Computed values

Crystal	System	Method	Remark	Quadrupole coupling C_Q of ¹¹⁵In [MHz]	Field-gradient asymmetry η
am-In2O3	In atom (bonded to 6 O; 2.42 Å from the defect) at an O vacancy holding two H (charge +2; as one H on metal and a hydroxyl; the missing O was bonded to 4 In; nearest metals In at 2.0 Å, In at 2.3 Å, In at 2.4 Å, In at 2.9 Å and In at 4.0 Å)	DFT-r2SCAN	such values missed their lab check, which had only other elements; a learned potential made the glass	244	0.66